DFT-PBEsol gives rhombohedral InAlO$_{3}$ (R3c) (+4.5% biaxial strain in the (11-20) plane) a strain normal to the (11-20) plane of -3.026 %.
DFT-PBEsol predicts that rhombohedral scandium orthoaluminate (R32) (-0.75% biaxial strain in the (11-20) plane) has a strain normal to the (11-20) plane of 0.587 %.
DFT-PBE gives hexagonal ScCo$_{3}$B$_{2}$ (P6/mmm) (+1.5% biaxial strain in the (11-20) plane) a strain normal to the (11-20) plane of -0.984 %.
DFT-PBEsol gives hexagonal SiGe (P6$_{3}$mc) (-1.5% biaxial strain in the (11-20) plane) a strain normal to the (11-20) plane of 0.903 %.
DFT-PBE predicts that trigonal HgSiN$_{2}$ (P3m1) (-2.4% biaxial strain in the (11-20) plane) has a strain normal to the (11-20) plane of 2.635 %.
DFT-PBE predicts that Y2ZnO4 (R3m) (-1.5% biaxial strain in the (11-20) plane) has a strain normal to the (11-20) plane of 1.512 %.
DFT-r2SCAN gives Ti3Mo3Co7 (R3m) (-0.75% biaxial strain in the (11-20) plane) a strain normal to the (11-20) plane of 0.547 %.
DFT-PBEsol gives wurtzite boron nitride (-1% biaxial strain in the (11-20) plane) a strain normal to the (11-20) plane of 0.224 %.
DFT-r2SCAN predicts that hexagonal VPbS$_{2}$ (P6$_{3}$/mmc) (-3% biaxial strain in the (11-20) plane) has a strain normal to the (11-20) plane of 1.605 %.
DFT-PBEsol predicts that trigonal Mg$_{3}$ZnO$_{4}$ (P3m1) (-3% biaxial strain in the (11-20) plane) has a strain normal to the (11-20) plane of 3.550 %.
PBE+D3(BJ) predicts that trigonal Sn$_{2}$S$_{3}$Se (P3m1) (+1.5% biaxial strain in the (11-20) plane) has a strain normal to the (11-20) plane of -0.518 %.
DFT-PBE predicts that AgCrSe2 (R3m) (+1.5% biaxial strain in the (11-20) plane) has a strain normal to the (11-20) plane of -1.398 %.
DFT-PBE gives GaAl2AsSb2 (P3m1) (+1% biaxial strain in the (11-20) plane) a strain normal to the (11-20) plane of -0.551 %.
DFT-PBEsol predicts that rhombohedral Cd$_{5}$S$_{3}$Se$_{2}$ (R3m) (-1.5% biaxial strain in the (11-20) plane) has a strain normal to the (11-20) plane of 1.746 %.
DFT-PBEsol gives TiMoRu6 (P-6m2) (+1.6% biaxial strain in the (11-20) plane) a strain normal to the (11-20) plane of -1.490 %.
DFT-r2SCAN predicts that hexagonal TiWGe (P-62m) (-1% biaxial strain in the (11-20) plane) has a strain normal to the (11-20) plane of 1.045 %.